Simulation summary

1. MgO in Fm-3m, B on Mg's site next to Sc on Mg's site, charge -1, spin 1/2, about Cs symmetry, nucleus: Mg with 6 O at 2.01 to 2.40 Å and 1 B at 2.33 Å, 2.33 Å from the atom with the most spin, mean of 2 alike: HSE06 C$_Q$(²⁵Mg) -2.58 MHz, quadrupolar asymmetry parameter η$_Q$ 0.67, spin density integrated over the atom's Voronoi cell 0.021 electrons, s-orbital spin population in the atom's PAW sphere 0.002 electrons, p-orbital spin population in the atom's PAW sphere 0.003 electrons, d contribution to the site's PAW-sphere spin magnetisation 0.002 electrons